First-principles data

With PBEsol, we obtain for Y2Ru3Cu (R-3m) a heat of formation of -0.25 eV atom⁻¹.

Calculations on Hf2Zr2CN3 (P3m1) ((0001) in-plane biaxial strain of +1.5%) with optB88-vdW yield a density of states N(E) averaged over approximately E_F ± 0.2 eV of 0.257 states/eV per atom.